Computed values

Q: What does r²SCAN+rVV10 give for a gain peak (mostly the O-H stretch of OH bonded to Hf; the higher in wavenumber of 2 such) in the infrared difference spectrum (after less before, reacting groups only, field normal to the surface, 20 cm-1 line width) of the step O-HfCl2(OH)* + H2O → O-HfCl(OH)2* + HCl (earlier: HfCl4 binds at O-H and loses Cl as HCl, then H2O replaces the grafted group's Cl with OH, releasing HCl) on (101)-oriented alpha-cristobalite SiO2 with 4.9 Q3 Si-OH surface sites per nm² (cell area 1.6 nm²) (remark: such values missed their lab check in r2SCAN+rVV10; the product may have lower forms)?
A: The harmonic normal-mode frequency is 3939 cm-1.

Task: estimate the PBEsol result for the band of the antisymmetric Hf-O stretch of OH bonded to two Hf (the lower in wavenumber of 2 such; one mode per cell) at the reacting site before the step O-HfCl3* + H2O → O-HfCl2(OH)* + HCl (earlier: HfCl4 binds at O-H and loses Cl as HCl) on amorphous HfO2 with 6.7 OH per nm² (1.2 nm² cell) (remark: such values missed their lab check in r2SCAN+rVV10; one small patch, and a learned potential made the glass).
Answer: harmonic normal-mode frequency 514 cm-1

Task: estimate the rev-vdW-DF2 result for the band of the Si-H stretch of SiH bonded to three Si (2 modes per cell) beside the reacting site before the step SiH2Cl2(g) → SiH2Cl* + Cl* (at two bonded surface atoms (bare Si and bare Ge)) on otherwise H-passivated (110) surface of Si (cell area 1.3 nm²).
Answer: harmonic freq. (intensity-weighted avg.) 2065 cm-1

Q: What does PBEsol at r²SCAN's lattice give for a boron-on-aluminum substitution adjacent to a gallium-on-aluminum substitution in AlN (charge +1, C1 symmetry, local vibrational mode: the 2nd highest of 2)?
A: The mode frequency (harmonic) is 960 cm-1.